DFT results

homogeneous gas-phase protolytic reaction between Sn(CH$_3$)$_2$(NH$_2$)$_2$ and NH$_3$ producing Sn(CH$_3$)(NH$_2$)$_3$ and CH$_4$ by ωB97X-D3(BJ) => length of the newly formed Sn–N bond in the first product 2.02 angstrom, first-product Mayer bond order for the newly created Sn–N bond 0.97, partial atomic charge (Hirshfeld) on Sn in product 1 0.64 e, interatomic distance R(H-C) of the newly created bond in the second product 1.10 angstrom, Mayer bond order of the new H-C bond in the second product 1.00